Calculated properties

formula, case, theory, remark, "apparent activation barrier, referenced to the gas-phase reactant [eV]"
bond-breaking step Ir(CH₂CHCH₂)₃* → Ir(CH₂CHCH₂)₂(CH₂CCH₂)* + hydrogen adatom on iridium (111) with a preadsorbed CO density of 5.6 nm⁻², supercell area of 1.61 nm², optB88-vdW//rev-vdW-DF2, "the same calculation in rev-vdW-DF2 missed its lab check on clean surfaces' barriers; the barrier may be too low, as DFT didn't follow the whole path; any barrier to entering the layer is left out", -0.76
bond-breaking step NH₃* → NH₂* + hydrogen adatom on ruthenium (0001) with a preadsorbed CH₂CHCH₂ density of 2.9 nm⁻², supercell area of 1.02 nm², optB88-vdW//rev-vdW-DF2, the same calculation in rev-vdW-DF2 missed its lab check on clean surfaces' barriers; any barrier to entering the layer is left out, 0.37
HCOOH(a) → CHOH(a) + O(a) on Rh(111) precovered with 1.3 hexafluoroacetylacetonato ligands/nm², "1.57 nm² cell, hfac: hexafluoroacetylacetonate", RPBE//rev-vdW-DF2, "the barrier may be too high, as the path starts above the reactants' lowest state; any barrier to entering the layer is left out", 1.22
bond-breaking step HCOOH* → COOH* + hydrogen adatom on molybdenum (110) with a preadsorbed CH₂CHCHCH₂ density of 1.8 nm⁻², supercell area of 1.12 nm², rev-vdW-DF2, "this method missed its lab check on clean surfaces' barriers; the layer has a lower arrangement that the search missed; the barrier may be too high, as the path starts above the reactants' lowest state; any barrier to entering the layer is left out", -1.30